DFT-PBEsol gives gallium substituting for tin in Au5Ag5Sn2 in C2/m, monoclinic (1 in 6) a substitution energy of 0.00 eV. CHGNet 0.3.0 (machine-learned potential) predicts that ordered Cs2TlRhBr0.5Cl5.5 in P4mm, tetragonal (far pair) has a pair interaction energy E_int (negative values indicate attraction) of 0.028 eV. r2SCAN+rVV10 predicts that a neutral missing rhodium atom in VRhSb in F-43m, cubic (24-atom cell) has an electronic DOS in a window of about ±0.4 eV centered on the Fermi energy of 0.484 states/eV per atom, a spin polarization near the Fermi level of 57.06 %, a total spin magnetic moment of the cell of 8.995 Bohr magnetons and a maximum site-projected spin moment of 2.352 Bohr magnetons. MS0 gives PdAgO2(100) in C2/m, monoclinic (17.2 Å film) a theoretical Eg^dir of 0.685 eV. DFT-PBEsol predicts that zinc substituting for copper in MgNi2Cu3 in C2/m, monoclinic (1 in 18) has a cell parameter a of 8.838 angstrom, a cell length b of 5.115 angstrom, a lattice constant c of 6.933 angstrom, a mean dopant-site bond length (CN = 12) of 2.582 angstrom and a ΔV/V (per-atom volumes) of 0.549 %. BLYP gives RhNiCu2(010) in C2/m, monoclinic (6.4 Å film) an electronic DOS in a window of about ±0.2 eV centered on the Fermi energy of 1.223 states/eV per atom, a spin polarization near the Fermi level of -40.53 % and a maximum site-projected spin moment of 0.713 Bohr magnetons. DFT-PBEsol gives Cs2MgI4 in I4/mmm an atomic volume of 44.6 A^3/atom. DFT-r2SCAN gives HfTaS2Te2 in P3m1 an electronic DOS in a window of about ±0.4 eV centered on the Fermi energy of 0.431 states/eV per atom. TM gives rhenium substituting for tungsten in WCrMn4 in F-43m, cubic (1 in 4) an electronic DOS in a window of about ±0.4 eV centered on the Fermi energy of 1.283 states/eV per atom. DFT-HSE06 gives the (010) surface of Au3In2Bi in Cmcm (3.8 Å film) a theoretical band gap Eg of 0.00 eV. DFT-HSE06 gives the (100) surface of La3Mn2N5 in Immm (3.6 Å film) (remark: not the ground state) a magnetization M of 0.80 μB/atom. DFT-PBEsol predicts that the (10-10) surface of PtAs in P63/mmc (13.4 Å film) has a work function φ of 4.84 eV. DFT-PBEsol gives a neutral missing tellurium atom (next to 2 Bi and 4 In) in In3BiTe4 in I4/mmm, tetragonal (32-atom cell) an electronic DOS in a window of about ±0.4 eV centered on the Fermi energy of 0.415 states/eV per atom. DFT-r2SCAN predicts that Ti2IrRh(001) in Cmcm, orthorhombic (4.3 Å film) has a surface energy per unit area of 2.17 J/m^2. DFT-HSE06 predicts that the (010) surface of CdHg2S2Se in Cmc21 (3.6 Å film) has an EA of 3.93 eV. DFT-r2SCAN gives cadmium substituting for rhodium (site 2 of 2) in NbRh in Pmma, orthorhombic (8.33% Cd) an electronic DOS in a window of about ±0.4 eV centered on the Fermi energy of 0.832 states/eV per atom. DFT-HSE06 gives Au substituting for Cu in GeCu2O4 in C2/c (1 in 8) (remark: doubtful: a hybrid seldom loses a moment, so this one has probably kept a false state from its start) a theoretical largest spacing between adjacent energy levels near the Fermi level of 1.577 eV, a theoretical occupied-unoccupied gap of 1.421 eV, a total spin magnetic moment of the cell of 0.000 Bohr magnetons and a maximum site-projected spin moment of 0.760 Bohr magnetons. PET-OMat-S (machine-learned potential) gives PdNb2TeSe5 in Cm (remark: doubtful: it includes the strain energy of another functional's geometry) a formation energy from the elements of -0.65 eV atom⁻¹. r2SCAN+D3(BJ) gives Sb10Se3 in R-3m an electronic DOS in a window of about ±0.4 eV centered on the Fermi energy of 0.144 states/eV per atom. DFT-PBEsol gives NaBTiO4(100) in I-4, tetragonal (4.9 Å film) a VBM depth below vacuum of 5.64 eV. DFT-HSE06 predicts that a neutral Se vacancy (site 2 of 3) in Mg2Zn4Se3Te3 in Cm (36-atom cell) has a theoretical largest spacing between adjacent energy levels near the Fermi level of 1.922 eV and a theoretical occupied-unoccupied gap of 1.922 eV. DFT-r2SCAN gives ZrS in P4/nmm, tetragonal an electronic DOS in a window of about ±0.4 eV centered on the Fermi energy of 0.596 states/eV per atom. DFT-r2SCAN gives RbLiSnCl6(11-20) in P312, trigonal (6.5 Å film) a surface energy per unit area of 0.09 J/m^2. DFT (LDA) predicts that a neutral Ga vacancy (site 2 of 3) in In2Ga3P4As in Cm (30-atom cell, from the pure elements) (remark: doubtful: it includes the strain energy of another functional's geometry) has a defect formation energy of 4.27 eV.